We ran DD-PBE0 on a Lu substitutional on Ti in anatase titanium dioxide in I41/amd (1 in 10) (remark: doubtful: the k-mesh, or the interpolation on it, may be too coarse) and found that its net spin moment of the cell is 0.499 μB and its largest spin moment on one atom is 0.045 μB.
When the (110) surface of Ti2NbCN2 in I4mm (4.3 Å film) is calculated with HSE06 hybrid DFT, the work function is 2.77 eV.
When the neutral Ca vacancy (next to 2 Au, 6 Ca and 6 Pt) in Ca-Pt-Au compound Ca6Pt5Au in Immm (24-atom cell) is calculated with BEEF-vdW, the density of states within about 0.4 eV of the Fermi level is 0.312 states/eV per atom.
When Cl substituting for S in Rb4SSe in P4/mmm (25% Cl) is calculated with HSE06 hybrid DFT, the theoretical widest gap near the Fermi level is 2.353 eV and the theoretical gap between filled and empty levels is 0.000 eV.
We ran r2SCAN meta-GGA on the (010) surface plane of NaLiTe (sodium lithium telluride) in Pnma (4.6 Å film) and found that its ionization energy is 4.45 eV.
We ran GGA-PBEsol on the (100) surface plane of Mo-Cr-Rh compound MoCr3Rh4 in I4/mmm (5.6 Å film) (remark: not the ground state; doubtful) and found that its theoretical band gap is 0.00 eV.
We ran GGA-PBEsol on a Li substitutional on Mn in AlB2-type manganese diboride (1 in 8) (remark: not the ground state) and found that its density of states within about 0.4 eV of the Fermi level is 0.329 states/eV per atom, its spin polarisation near the Fermi level is 0.40 %, its net spin moment of the cell is 11.79 μB and its largest spin moment on one atom is 2.029 μB.
We ran PBEsol+DMFT on a neutral Rh-on-Al antisite (8-fold site) in Rh3CoAl4 in P4/mmm (32-atom cell) and found that its largest lasting moment of a d shell in the paramagnet is 0.349 μB and its largest instantaneous moment of a d shell is 1.352 μB.